Computed values

compound; symmetry; system; theory; result
Al₅Co₂Ta; I4/mmm; under 3 GPa; DFT (PBEsol); volume per atom 13 Å³ per atom
Ag₂CaSi₂; I4/mmm; -2.4% isotropic strain within the (100) plane; DFT (PBEsol); volume per atom 18 Å³ per atom
C₁₁H₁₅CuCl₂N₂O₂; P1; under 4 GPa; mBJ; hole effective mass (harmonic mean over directions) 4.808 m₀
Rb3NbCO8; Cm; -; hybrid DFT (HSE06); mean distance between the Nb site and its first-shell neighbors 1.755 Å